Computed values

When an Ir dopant on an In site (Ir_In) in bixbyite In2O3 (Ia-3) (charge +3, spin 3/2, on the In site with 6 O at a mean 2.18 Å, about S6 symmetry, nucleus: In with 6 O at 2.12 to 2.29 Å, 6.11 Å from the atom with the most spin, mean of 6 alike) is calculated with HSE06 (remark: the isotropic part lacks core polarization), the indium-115 isotropic HFC constant is -2.95 MHz and the axial hyperfine parameter b for indium-115 (with A∥ = a + 2b) is 0.14 MHz.